First-principles data

Task: estimate the HSE06 hybrid DFT result for ZrPd2Cu (I4/mmm).
Answer: lowest ω_opt(Γ) (< 0 if imaginary) 135.6 cm-1

Task: estimate the DFT (PBEsol) result for Mo2VZr2 (R-3m) (same cell size and shape as Ti2VMo2).
Answer: lowest ω_opt(Γ) (< 0 if imaginary) 171.2 cm-1

Task: estimate the PET-OMat-S (machine-learned potential) result for CuNaS (P-6m2).
Answer: lowest ω_opt(Γ) (< 0 if imaginary) 136.8 cm-1

Task: estimate the r2SCAN meta-GGA result for SrBiAsO6 (P312).
Answer: lowest ω_opt(Γ) (< 0 if imaginary) 110.6 cm-1

Q: What does DFT (PBEsol) give for AlMoPt6 (P4/mmm)?
A: The lowest ω_opt(Γ) (< 0 if imaginary) is 86.65 cm-1, the ab-plane electron-phonon resistivity at 300 K is 27.95 μΩ cm, the 300 K lattice-scattering resistivity along c is 95.40 μΩ cm, the electron-phonon coupling strength λ is 0.454 and the electron MFP at 300 K is 3.753 nm.

Task: estimate the CHGNet 0.3.0 (machine-learned potential) result for F6GaV (R-3).
Answer: lowest ω_opt(Γ) (< 0 if imaginary) 104.6 cm-1

Q: What does HSE06 hybrid DFT give for chalcopyrite AgInSe2 ((110)-plane biaxial strain: +1.5%)?
A: The lowest ω_opt(Γ) (< 0 if imaginary) is 32.28 cm-1.

Task: estimate the HSE06 hybrid DFT result for AgF4H2K (I422).
Answer: lowest ω_opt(Γ) (< 0 if imaginary) -55.31 cm-1

Task: estimate the DFT (PBEsol) result for Ge4C (R3m).
Answer: lowest ω_opt(Γ) (< 0 if imaginary) 48.48 cm-1

Q: What does DFT (PBEsol) give for Al4Co6NbTa (I4/mmm)?
A: The lowest ω_opt(Γ) (< 0 if imaginary) is 103.3 cm-1.

Q: What does r2SCAN meta-GGA give for As4Ga5Sb (Imm2)?
A: The lowest ω_opt(Γ) (< 0 if imaginary) is 57.73 cm-1, the average κL at 300 K is 23.99 W/m-K and the directionally averaged lattice thermal conductivity at 300 K without isotope scattering is 24.45 W/m-K.

Task: estimate the HSE06 hybrid DFT result for alpha-Ti (P6_3/mmc).
Answer: lowest ω_opt(Γ) (< 0 if imaginary) 59.93 cm-1

Q: What does r2SCAN meta-GGA give for 1T-PdSe2 (P-3m1) (+2% [0001] uniaxial strain)?
A: The lowest ω_opt(Γ) (< 0 if imaginary) is 139.9 cm-1.

Task: estimate the HISS result for Ir5PTi (P4/mmm).
Answer: lowest ω_opt(Γ) (< 0 if imaginary) 112.6 cm-1

Task: estimate the HSE06 hybrid DFT result for CGaTaTi (P-3m1).
Answer: lowest ω_opt(Γ) (< 0 if imaginary) 79.60 cm-1

Q: What does DFT (PBEsol) give for Cd2MgSe6Zn3 (P3m1)?
A: The lowest ω_opt(Γ) (< 0 if imaginary) is 24.67 cm-1.